First-principles data

According to DFT-PBEsol, Ga2InN3 (I-4m2, tetragonal) (+1.5% [001] uniaxial strain) has an energy relative to the unstrained cell of 1.201 meV/atom and a uniaxial stress, positive in tension of 2.116 GPa. According to DFT (r2SCAN), B2GaInN4 (I-42m, tetragonal) (+1.6% equibiaxial strain in (110), other strain components zero) has an energy relative to the unstrained cell of 8.429 meV/atom and a mean in-plane stress, positive in tension of 9.303 GPa. According to r2SCAN+D3(BJ), tellurium disulfide (R-3m, rhombohedral) (-3% (0001) biaxial strain) has an energy relative to the unstrained cell of 17.43 meV/atom and a mean in-plane stress, positive in tension of -3.941 GPa. According to rVV10, magnesium boronitride (P4/mmm, tetragonal) (-3% (001) biaxial strain) has an energy relative to the unstrained cell of 18.98 meV/atom and a mean in-plane stress, positive in tension of -9.603 GPa. At the PET-MAD-S 1.6 (machine-learned potential) level, NbO10P2Sb (P4mm, tetragonal) (+1.6% (001) biaxial strain) shows an energy relative to the unstrained cell of 6.702 meV/atom and a mean in-plane stress, positive in tension of 5.680 GPa. According to DFT-PBEsol, potassium hexafluoroarsenate(V) (R-3, rhombohedral) (+3% [0001] uniaxial strain) has an energy relative to the unstrained cell of 0.984 meV/atom and a uniaxial stress, positive in tension of 0.662 GPa. At the rVV10 level, MoO4S4W3 (Pm, monoclinic) (-1% [100] uniaxial strain) shows an energy relative to the unstrained cell of 1.401 meV/atom and a uniaxial stress, positive in tension of -2.980 GPa. According to r2SCAN+SOC, AuLa3S6 (P-1, triclinic) (-2.4% (001) biaxial strain) has an energy relative to the unstrained cell of 9.932 meV/atom and a mean in-plane stress, positive in tension of -2.582 GPa. At the PET-OMat-S+D3(BJ) (machine-learned potential) level, As2BaCa (P-6m2, hexagonal) (+2% strain along [1-100], no Poisson relaxation) shows an energy relative to the unstrained cell of 2.330 meV/atom and a uniaxial stress, positive in tension of 1.232 GPa. According to DFT (LDA), MgO2Zn (R3m, rhombohedral) (+1.2% (10-10) biaxial strain) has an energy relative to the unstrained cell of 1.915 meV/atom and a mean in-plane stress, positive in tension of 2.222 GPa. According to DFT-PBEsol, Mg4Se3Te (Cm, monoclinic) (+1% [010] uniaxial strain) has an energy relative to the unstrained cell of 0.311 meV/atom and a uniaxial stress, positive in tension of 0.370 GPa. According to DFT-PBEsol, Mg7S2Se3Te2 (R3m, rhombohedral) (+2% (0001) biaxial strain) has an energy relative to the unstrained cell of 5.206 meV/atom and a mean in-plane stress, positive in tension of 1.522 GPa. At the PET-OMat-S (machine-learned potential) level, GeN4SiZn2 (I-42m, tetragonal) (-3% [001] uniaxial strain) shows an energy relative to the unstrained cell of 5.842 meV/atom and a uniaxial stress, positive in tension of -5.531 GPa. At the CHGNet 0.3.0 (machine-learned potential) level, nitrate of potash (R3m, rhombohedral) (+1% equibiaxial strain in (10-10), other strain components zero) shows an energy relative to the unstrained cell of 0.358 meV/atom and a mean in-plane stress, positive in tension of 0.312 GPa. According to optB86b-vdW, tetragonal palladous oxide (P42/mmc, tetragonal) (+2% [001] uniaxial strain) has an energy relative to the unstrained cell of 2.695 meV/atom and a uniaxial stress, positive in tension of 3.532 GPa. According to PET-OMAD-S (machine-learned potential), Ga2SeTe (R-3m, rhombohedral) ([11-20]–[1-100] shear strain: +4.5%) has an energy relative to the unstrained cell of 3.127 meV/atom and a shear stress of 1.000 GPa.